At the r²SCAN level, rhombohedral As1 Ca1 S1 Y1 (#160) shows a bulk modulus of 66 GPa.

At the r2SCAN+SOC level, a neutral niobium-on-palladium antisite in hexagonal Ge1 Nb1 Pd1 (#189) (supercell size: 27 atoms) shows a DOS within ~0.4 eV of EF of 0.601 states/eV per atom.

At the r²SCAN level, tetragonal Be2 Ge1 P4 Sn1 (#82) shows a length of lattice vector a of 5.296 Å, a unit-cell edge length c of 10.64 Å, a ρ of 3.707 g cm⁻³, a ⟨dNN⟩ of 2.240 Å and a smallest interatomic separation of 2.176 Å.

At the WC level, a substitutional rhodium impurity at the germanium site in cristobalite-type GeO₂ (#92) (1 of 8 replaced) shows a total magnetic moment per cell of 1 Bohr magnetons and a largest single-site spin moment (m_max) of 0.601 Bohr magnetons.

At the r²SCAN level, a substitutional molybdenum impurity at the niobium site (3-fold site) in rhombohedral C3 Hf1 Nb2 W1 (#160) (1 of 14 replaced) shows a DOS within ~0.4 eV of EF of 0.308 states/eV per atom.

According to WC, a substitutional cobalt impurity at the tin site in perovskite BaSnO₃ (1 of 8 replaced) (remark: doubtful: it includes the strain energy of another functional's geometry) has a substitution energy of 3.30 eV.

At the PBEsol+D3(BJ) level, a 2D sheet of trigonal As (#164) (2 layers thick) shows an ionization potential (IP) of 4.83 eV.

According to DD-PBE0, a substitutional rhodium impurity at the germanium site in lithium niobate-type ZnGeO₃ (with 12.5% rhodium) has a computed HOMO-LUMO gap of 2.244 eV, a total magnetic moment per cell of 1 Bohr magnetons and a largest single-site spin moment (m_max) of 0.619 Bohr magnetons.

According to EAM (force field), rhombohedral Co5 Fe2 Pt1 (#160) has a bulk modulus of 164 GPa.

According to r²SCAN, neutral interstitial yttrium in hexagonal Al2 Cu3 Y1 (#191) (supercell size: 54 atoms) has a largest displacement magnitude among host-lattice atoms of 0.951 Å.

According to DFT-LDA, a substitutional germanium impurity at the silicon site in monoclinic S5 Sc6 Si1 (#12) (1 of 4 replaced) (remark: doubtful: it includes the strain energy of another functional's geometry) has a substitution energy of -0.24 eV.

According to HISS, Pd substituting for Ta in theta-TaN (P-6m2) (1 in 18) has a DOS within ~0.4 eV of EF of 0.086 states/eV per atom.

At the r2SCAN-L level, a neutral Ag vacancy in Mg2AuAg (P4/mmm) (32-atom cell, from the pure elements) (remark: doubtful: it includes the strain energy of another functional's geometry) shows a formation energy E_f of 0.40 eV.

According to GGA-PBEsol, a (110)-oriented tetragonal Sr3 Y1 Zn4 surface (#123) (7.9 Å thick) has an E_vac − EF of 3.00 eV.

At the DFT-LDA level, trigonal Co1 Ge1 Ir1 O6 (#162) (remark: doubtful: it includes the strain energy of another functional's geometry) shows a heat of formation of -1.37 eV atom⁻¹.

According to BEEF-vdW, rhombohedral B18 Ga1 Sc8 (#166) (distant pair) has a DOS within ~0.4 eV of EF of 0.276 states/eV per atom.

According to GGA-PBEsol, a (10-11)-oriented rhombohedral Au1 Bi4 Pd2 surface (#166) (7.8 Å thick) has a surface energy of 0.56 J/m^2.

At the PBEsol0 level, tetragonal Al4 As1 P2 Sb1 (#82) shows a computed largest gap near EF of 2.399 eV and a computed HOMO-LUMO gap of 2.399 eV.

At the r2SCAN+rVV10 level, a (110)-oriented tetragonal Cr1 N3 Ti1 Zr1 surface (#107) (8.7 Å thick) (remark: doubtful: it includes the strain energy of another functional's geometry) shows a surface energy of 1.44 J/m^2.

At the r²SCAN level, a substitutional silicon impurity at the germanium site in tetragonal Ge2 W1 (#139) (1 of 18 replaced) shows a substitution energy of -0.53 eV.

At the GGA-PBEsol level, Bi substituting for Sb in Mg3Pd4Sb (R-3m) (1 in 4) shows a substitution energy of 0.71 eV.

At the HSEsol level, a (110) film of TiCo2Si (about 8 Å thick, with Ni for the outermost Co) (remark: doubtful) shows a net magnetization of 0.26 μB per atom.

According to MACE-MPA-0 (machine-learned potential), tetragonal S4 Se1 Sn4 (#87) has a bulk modulus of 48 GPa.

At the HSE level, the (11-20) surface of Na2LiCoH6 (P-3m1) (7.5 Å film) shows an electron affinity of 2.34 eV.